DFT results

crystal; symmetry; system; functional; remark; result
IrIn₂BiO₈; Cmmm; (001) biaxial strain, ε = +1.6%; vdW-DF2; -; total magnetic moment per atom 0.14 μB per atom
GeS₂; I4̄2d; (100) biaxial strain, ε = +1%; PBEsol+D3(BJ); -; calculated minimum direct band gap 2.419 eV
Y2Co6Al3B; P-6m2; -; PBEsol+SOC; -; calculated band-gap energy 0.00 eV
C₃H₅AuIN; P2₁/m; -; r²SCAN+rVV10; -; calculated minimum direct band gap 3.628 eV
BaFe₂P₄O₁₄; C2/c; -; PBEsol+SOC; not the ground state; total magnetic moment per atom 0.48 μB per atom
Hf₄Sb₂AsP; P3̄m1; -; DFT-r2SCAN; -; "N(E) within ~0.2 eV of EF 0.219 states/eV per atom; Voigt–Reuss–Hill shear modulus 69.64 GPa; aggregate Young's modulus Y (VRH) 176.1 GPa; elastic tensor component C11 182.1 GPa; elastic tensor component C12 82.68 GPa; elastic tensor component C13 97.31 GPa"
BaCu₂O₂; I4₁/amd; (110) biaxial strain, ε = -3%; DFT-r2SCAN; -; average in-plane stress (tensile positive) -3.338 GPa
Hf₃VCo₄; P4/mmm; +2% biaxial strain parallel to (001), zero out-of-plane strain; DFT-HSE06; -; calculated band-gap energy 0.00 eV
Mo₂Co₅Rh; Amm2; -; optB86b-vdW; -; "N(E) within ~0.2 eV of EF 0.796 states/eV per atom; degree of spin polarisation around EF -2.40 %; largest on-site spin moment 0.475 Bohr magnetons"
MgLa₂FeS₆; R3̄; -; DFT-r2SCAN; -; total magnetic moment per atom 0.40 μB per atom
CsKO₈BrCl; R3m; -; DFT-HSE06; -; calculated band-gap energy 5.86 eV
V₃SnO₈; P2; (100) biaxial strain, ε = +0.75%; MGGAC; -; calculated band-gap energy 0.00 eV
Ba₃WN₃; Cmcm; -; DFT-PBEsol; -; N(E) within ~0.4 eV of EF 0.376 states/eV per atom
Ni₂Ge₃Si; Aem2; under 3 GPa; v2-sregTM; -; N(E) within ~0.4 eV of EF 0.351 states/eV per atom
NbTi2SnS8; P3m1; -; rVV10; -; formation energy per atom -1.10 eV atom⁻¹
WSnSe₄; Cm; -; DFT-HSE06; doubtful: it includes the strain energy of another functional's geometry; formation energy per atom -0.18 eV atom⁻¹
HgMg₂S₂Se; P3m1; -; DFT-PBEsol; -; "elastic tensor component C13 38.34 GPa; elastic tensor component C33 84.61 GPa; elastic tensor component C44 13.76 GPa; Poisson's ratio νH in the Hill approximation 0.367; speed of sound (longitudinal, polycrystalline) 4.138 km/s; transverse wave speed cT in a polycrystalline solid 1.895 km/s"
V₅RhIn₂; P4̄m2; sheared by +4.5% between the [100] and [001] axes; PET-OMat-S (machine-learned potential); -; "elastic strain energy 3.033 meV atom⁻¹; shear stress σs 1.405 GPa"
ZrPdGe₄; P2/m; -; DFT-PBEsol; -; "density 7.475 g/cm3; mean nearest-neighbour (NN) spacing 2.587 Å; unit-cell parameter a 5.067 Å; b lattice parameter 3.042 Å; cell length c 7.040 Å; conventional unit-cell parameter β 91.77 degrees"
MnSe; P-3m1; +2% biaxial strain in the (0001) plane; LDA+U; -; total magnetic moment per atom 0.00 μB per atom
NpCo₂Ge₂; I4/mmm; -; DFT-HSE06; doubtful: the cells may be in different spin or electronic states, so their differences needn't come from the stated change; N(E) within ~0.2 eV of EF 0.353 states/eV per atom
hcp Mg; -; (0001) biaxial strain, ε = +3%; EAM (force field); -; "elastic strain energy 11.17 meV atom⁻¹; average in-plane stress (tensile positive) 2.498 GPa"
LaAgBiF; P4/nmm; -; DFT-r2SCAN; -; "density 8.833 g/cm3; mean nearest-neighbour (NN) spacing 2.788 Å; unit-cell parameter a 4.368 Å; average nearest-neighbor distance at the 4-coordinate Bi site 2.936 Å"
TaPd2Ni; I4/mmm; -; EAM (force field); "doubtful: it relaxed to a cell whose proportions differ from the given one's by over 8%; without LO-TO splitting"; highest-frequency Γ mode without LO–TO splitting 221 cm⁻¹
Sb₂Sc₂Se₃Te₃; R3m; (0001) biaxial strain, ε = -1%; rev-vdW-DF2; -; V/N 27.5 Å3/atom
NaCaInF₆; P3; -; DFT-HSE06; -; calculated minimum direct band gap 6.855 eV
IrCo5; P-62m; -; DFT-PBEsol; -; "N(E) within ~0.2 eV of EF 1.196 states/eV per atom; degree of spin polarisation around EF -9.27 %; Voigt–Reuss–Hill shear modulus 129.4 GPa; aggregate Young's modulus Y (VRH) 329.9 GPa; elastic tensor component C11 429.9 GPa; elastic tensor component C12 173.6 GPa"
Al₂B₂P₃N; P3m1; -; PET-OMAD-S (machine-learned potential); without LO-TO splitting; highest-frequency Γ mode without LO–TO splitting 729 cm⁻¹
MgNi₅Sn; P4/mmm; lattice parameters set to MgPd₅Sn values; DFT-r2SCAN; -; "N(E) within ~0.2 eV of EF 0.817 states/eV per atom; degree of spin polarisation around EF -63.35 %; Voigt–Reuss–Hill shear modulus 21.21 GPa; aggregate Young's modulus Y (VRH) 52.51 GPa; elastic tensor component C11 49.02 GPa; elastic tensor component C12 15.87 GPa"
Ni₅CuAl₄; P4/mmm; -; PET-OMat-S (machine-learned potential); -; incompressibility 161 GPa
Al5SiS4; I4/m; at 12 GPa; PET-MAD-S 1.6 (machine-learned potential); -; V/N 15.0 Å3/atom
PtTa2Te6; P-1; -; HSE06+D3(BJ); -; N(E) within ~0.2 eV of EF 0.329 states/eV per atom